Crystal  Space group  Functional  Computed band gap [eV]  experimental value
BC$_2$P  I$\bar{4}$2d  HSE06  2.43  -
BeZnTe$_2$  I$\bar{4}$2d  HSEsol  2.67  -
MnKF$_4$  P$\bar{1}$  r²SCAN+U+rVV10  2.45  -
GaTeBr  Pnnm  DD-r²SCANH with spin-orbit coupling  3.11  -
Sr$_2$N  R$\bar{3}$m  r²SCAN  0.00  -
CuCs$_2$H$_3$  P6$_3$/mmc  HSEsol  2.74  -
LiLu5Ti2O12  P21/c  r²SCANh  4.81  -
anorpiment (As$_2$S$_3$)  -  r²SCAN+D4  2.08  As2S3 (phase not stated): band gap 2.5 eV (single crystal, indirect, optical absorption)